[r²SCAN] LiTi4Si4 (Pm, monoclinic): volume = 14.7 Å³ per atom